compound; space group; method; bulk modulus [GPa]
tetragonal Ca2Mn3CuGe4; P-4m2; r2SCAN; 72
monoclinic zinc carbazate; Pc; r2SCAN+rVV10; 30